We ran r2SCAN+rVV10 on Sn$_2$VO$_3$(BO$_3$) (P$\bar{1}$, no. 2) and found that its calculated band-gap energy is 0.1 eV. We ran r2SCAN+U on MnFeF$_6$ (C2/c, no. 15) and found that its volume per atom is 13 A^3/atom.